First-principles data

PbCa2O3 (space group #164); LDA (remark: without LO-TO splitting); highest phonon wavenumber at q = 0 (without LO–TO splitting) 495 cm^-1
Pd5Hg (space group C2/m); HSE; calculated band gap 0.00 eV
Pb8S5SeTe2 (space group #10), +4.5% uniaxial strain along [001], other dimensions held; HSE; average nearest-neighbor distance ⟨d_NN⟩ 3.046 Å; shortest S–neighbor distance in the first coordination shell 2.995 Å; maximum first-shell bond length around sulfur 3.142 Å
AlNiTa6 (space group #200); LDA (remark: doubtful: it includes the strain energy of another functional's geometry); formation energy per atom -0.06 eV atom⁻¹
Sn3CdO4 (space group #107); rVV10; lowest q = 0 optical phonon frequency ν_opt (minus sign if imaginary) 53.10 cm^-1
C6H6N2O5 (space group #14), at 1 GPa; HSE06+D3; calculated E_g (direct) 4.171 eV
Pb3Ge2SSe4 (space group #160); GGA-PBEsol; formation energy per atom -0.40 eV atom⁻¹
CClF3 (space group Cmc21), at 2 GPa; HSE06+D3; calculated band gap 8.80 eV
Ga4Al3SbAs6 (space group R3m), +1.5% shear strain between [11-20] and [0001]; GGA-PBEsol; E(ε) − E(0) 0.559 meV/atom; shear component of the stress tensor 0.509 GPa
Mg4Pd2Y3 (space group #12); PET-OMAD-S (machine-learned potential); formation energy per atom -0.42 eV atom⁻¹
Ba2Sc2O5 (space group P4/mmm), at 20 GPa; PET-MAD-S 1.6 (machine-learned potential); elastic stiffness constant C44 70.19 GPa; ν_H 0.333; aggregate compressional wave velocity V_P 6.900 km s⁻¹; polycrystalline shear wave velocity 3.452 km s⁻¹; Debye temperature from elastic constants 482.3 K
PbFI, sheet; LDA; VBM depth below vacuum 6.70 eV